DFT results

With r²SCAN+D3(BJ)-ATM, we obtain for Mg3Pd12Ag in No. 123 a DOS within ~0.4 eV of EF of 0.814 states/eV per atom.
Calculations on the (001) surface of TlI3 in Pnma (9.6 Å film) with PET-OMAD-S (machine-learned potential) yield a surface energy σ of 0.08 J/m².
With LDA, we obtain for P substituting for S (P_S) (site 3 of 4) in BaAl4S7 in No. 31 (substituted fraction x = 1/14) a total magnetic moment per cell of 1 Bohr magnetons and a max. atomic spin moment ms of 0.260 Bohr magnetons.
Calculations on a two-dimensional crystal of ordered GaSe0.5S0.5 in No. 44 (number of layers: 2) with r2SCAN yield a conduction band minimum below the vacuum level of 3.67 eV.
With HISS, we obtain for a (110)-oriented Y3Rh2Sn surface in No. 123 (9.5 Å thick layer) a calculated energy band gap of 0.00 eV.
With HSE06, we obtain for Pb substituting for Ga (site 2 of 2) in Ag12Ga3Sn in P4/mmm (1 in 6) (remark: doubtful: it relaxed to a cell whose proportions differ from the given one's by over 8%) a ΔE_sub of 0.36 eV.
With PBEsol, we obtain for Fe6ZnGe in No. 123 a magnetic moment per atom of 1.74 μB per atom.
With r2SCAN, we obtain for a (010)-oriented Ir2Rh3 surface in No. 11 (5.7 Å thick layer) a nearest-neighbor distance averaged over all atoms of 2.622 angstrom, a film thickness measured between the outermost atomic centers of 3.702 angstrom and a minimum interatomic distance of 2.609 angstrom.
With r2SCAN, we obtain for a (110)-oriented TiTaNbRh surface in No. 216 (4.5 Å thick layer) (remark: doubtful) a DOS within ~0.2 eV of EF of 0.820 states/eV per atom.
Calculations on a neutral Hf vacancy (16-fold site) in Hf3Pd2Al7 in C2/m (36-atom cell, from the pure elements) with OFR2 (remark: doubtful: it includes the strain energy of another functional's geometry) yield a formation enthalpy of 3.37 eV.
Calculations on neutral antisite Sb on the Pd sublattice (Sb_Pd) in Pd3SbO8 in No. 166 (24-atom cell, chemical potentials of the pure elements) with r2SCAN yield a formation enthalpy of -2.65 eV.
With SevenNet-l3i5 (machine-learned potential), we obtain for Ca3InN3 in Cmcm a modulus of rigidity (Hill average) of 37.80 GPa, an aggregate Young's modulus Y (VRH) of 94.40 GPa, a VRH Poisson's ratio of 0.249, a polycrystalline longitudinal elastic wave velocity vl of 5.463 km/s, a polycrystalline shear wave velocity of 3.160 km/s and a Debye temperature derived from elastic moduli of 403.3 K.
Calculations on AuAg4In in No. 12 with r2SCAN yield an E_form of -0.07 eV/atom.
With HSE06, we obtain for neutral antisite Ta on the Cu sublattice (Ta_Cu) (site 2 of 2) in KCu2TaSe4 in No. 6 (32-atom supercell) a calculated max. energy gap near EF of 1.419 eV and a calculated occupied-unoccupied gap of 1.419 eV.
With PBEsol, we obtain for a (001) film of SrCo4Ge6 (about 8 Å thick (on the ordered crystal's own axes)) an E_vac − E_VBM of 4.36 eV.
With HSE12s, we obtain for a (110) film of Tl5BiTe4 (about 9 Å thick (on the ordered crystal's own axes), with Ag for the outermost Tl) a calculated energy band gap of 1.27 eV.
With PET-OMAD-S (machine-learned potential), we obtain for LaRhPdP2 in No. 129 an elastic stiffness coefficient c44 of 59.63 GPa, a VRH Poisson's ratio of 0.337, a polycrystalline longitudinal elastic wave velocity vl of 5.140 km/s, a polycrystalline shear wave velocity of 2.551 km/s and a Debye temperature derived from elastic moduli of 331.3 K.
Calculations on Pb substituting for Si (Pb_Si) in FeSi2 in No. 123 (substituted fraction x = 1/16) with PBEsol yield a DOS within ~0.4 eV of EF of 0.449 states/eV per atom.
With r2SCAN, we obtain for NiAu2In in I4/mmm a cell parameter a of 4.095 angstrom, a c of 7.843 angstrom, a mass density of 14.33 g cm⁻³, a nearest-neighbor distance averaged over all atoms of 2.835 angstrom and a minimum interatomic distance of 2.835 angstrom.
With HSE06, we obtain for a neutral N monovacancy (V_N) (next to 1 Al, 1 Ga and 2 In) in In3Ga2AlN6 in No. 3 (24-atom supercell) a calculated max. energy gap near EF of 2.010 eV and a calculated occupied-unoccupied gap of 0.000 eV.
With LDA, we obtain for Sb substituting for Sn (Sb_Sn) in GeSi2C2Sn in No. 186 (substituted fraction x = 1/8) a DOS within ~0.4 eV of EF of 0.170 states/eV per atom.
With r²SCAN+SOC, we obtain for a neutral Sb vacancy (5-fold site) in Sr3Pd4Sb4 in Immm (33-atom cell) a DOS within ~0.4 eV of EF of 0.467 states/eV per atom.
With PBEsol+SOC, we obtain for Mn2Ga2Sn in P-3m1 a DOS within ~0.2 eV of EF of 0.551 states/eV per atom, a max. atomic spin moment ms of 2.195 Bohr magnetons and a maximum magnitude of the site-projected orbital moment of 0.035 Bohr magnetons.
With LDA, we obtain for a (110)-oriented MoRh3Al2 surface in No. 123 (8.1 Å thick layer) (remark: doubtful: it includes the strain energy of another functional's geometry) a surface energy σ of 2.59 J/m².